{"formula": "CdInSbTe", "sg": "No. 160", "xc": "PBEsol", "enthalpy of formation [eV per atom]": -0.2}